trigonal Lu2WRu3 (No. 164)
functional: DFT (PBE)
calculated band gap: 0.0 eV

cubic Ac3Au3Sb4 (No. 220)
functional: HSE06 hybrid DFT
calculated band gap: 1.0 eV

hexagonal KSiBO4 (No. 173)
functional: DD-r2SCANH
calculated band gap: 9.6 eV

HfTa2O7 (C2/c)
functional: DFT (PBE)
calculated band gap: 3.3 eV

cubic Ba2ZrGeO6 (No. 225)
functional: HSE06 hybrid DFT
calculated band gap: 5.7 eV

rhombohedral Ca2CoOsO6 (No. 148)
functional: r2SCAN+rVV10
calculated band gap: 0.0 eV

tetragonal Cs2AgAuCl6 (No. 140)
functional: HSE06 hybrid DFT
calculated band gap: 2.0 eV

tetragonal HgHCl (No. 129)
functional: HSE06 hybrid DFT
calculated band gap: 5.2 eV

orthorhombic BiFeO3 (bismuth ferrite) (No. 54)
functional: r2SCAN meta-GGA
calculated band gap: 2.3 eV

orthorhombic K3PdP2I (No. 65)
functional: HSE06 hybrid DFT
calculated band gap: 1.6 eV

tetragonal NaBe2N2 (No. 140)
functional: HSE06 hybrid DFT
calculated band gap: 0.0 eV

Na2Au3Sb2 (R-3m)
functional: r2SCAN meta-GGA
calculated band gap: 0.0 eV

rhombohedral Ti2Fe3Sb2 (No. 160)
functional: HSE06 hybrid DFT
calculated band gap: 0.0 eV

K3Cl7 (C2/m)
functional: HSE06 hybrid DFT
calculated band gap: 3.5 eV

MgSeO4 (Cmcm)
functional: DD-r2SCANH with spin-orbit coupling
calculated band gap: 7.6 eV

LaSb (P4/mmm)
functional: HSE06 hybrid DFT
calculated band gap: 0.0 eV
experiment: LaSb (NaCl type, Fm-3m): band gap 0 eV (a metal, no gap)

monoclinic Sc2CF2 (No. 11)
functional: r2SCAN+rVV10
calculated band gap: 1.0 eV

hexagonal Ti2W3C5 (No. 187), no spin
functional: r2SCAN meta-GGA
calculated band gap: 0.0 eV

NiMnSbO6 (P42nm)
functional: r2SCAN meta-GGA
calculated band gap: 0.0 eV

orthorhombic NaTh3PSe5 (No. 31)
functional: HSE06 hybrid DFT
calculated band gap: 0.6 eV

hexagonal Ba3Dy4O9 (No. 190)
functional: HSE06 hybrid DFT
remark: 4f levels left out
calculated band gap: 4.5 eV

ScBr3 (R-3)
functional: HSE06 hybrid DFT
calculated band gap: 4.2 eV
experiment: optical gap 3.5 eV (p to d band edge, approximate, optical absorption)

tetragonal AgSrF4 (No. 140)
functional: HSE06 hybrid DFT
calculated band gap: 3.2 eV

monoclinic CsAu3P6 (No. 10)
functional: r2SCAN meta-GGA
calculated band gap: 0.9 eV

BaMg5P4 (P-3m1)
functional: r2SCAN meta-GGA
calculated band gap: 1.2 eV

orthorhombic Cs2InBi (No. 73)
functional: r2SCAN meta-GGA
calculated band gap: 0.4 eV

triclinic Ga2AlS3Cl3 (No. 1)
functional: DFT (PBE)
calculated band gap: 3.4 eV

HgI2 (Cmc21)
functional: HSE06 hybrid DFT
calculated band gap: 2.9 eV
experiment: band gap 2.39 eV (β)

cubic LiNiIn2 (No. 225)
functional: r2SCAN meta-GGA
calculated band gap: 0.0 eV

trigonal RbBaTa2S6 (No. 164)
functional: HSE06 hybrid DFT
calculated band gap: 0.1 eV

monoclinic LiLaAs2 (No. 11)
functional: HSE06 hybrid DFT
calculated band gap: 0.0 eV

orthorhombic SrMgPt (No. 62)
functional: r2SCAN meta-GGA
calculated band gap: 0.0 eV